Task: estimate the r²SCAN on HSE06 geometries result for the C_Al defect in alpha-Al2O3 (charge +2, spin 1/2, about C1 symmetry, nucleus: Al with 6 O at 1.85 to 1.97 Å, 3.36 Å from the atom with the most spin).
Answer: e²qQ/h of ²⁷Al 1.86 MHz and spin density integrated over the atom's Voronoi cell -0.001 electrons

Q: What does DD-PBE0 on HSE06 geometries give for the Cl_N defect in wurtzite AlN (P63mc) (charge +1, spin 1/2, about Cs symmetry, nucleus: Al with 4 N at 1.90 to 1.93 Å and 1 Al at 2.59 Å, 2.59 Å from the atom with the most spin, mean of 2 alike)?
A: The e²qQ/h of ²⁷Al is 2.68 MHz and the spin density integrated over the atom's Voronoi cell is 0.109 electrons.